Simulation summary

When the 6-cation-layer brookite TiO2(100) slab in vacuum (indexed using lattice constants 9.2 × 5.4 × 5.1 Å, uncoated, variable-cell relaxation in plane, as-cut area basis) is calculated with HSE06 on r2SCAN+rVV10 geometries (remark: not checked against measurements; these methods wrongly put other TiO2 phases below rutile), the energy relative to the bulk rutile (P42/mnm) phase is 224.7 meV per cation and the energy of the crystal that it was cut from relative to the bulk rutile (P42/mnm) phase is -41.7 meV per cation.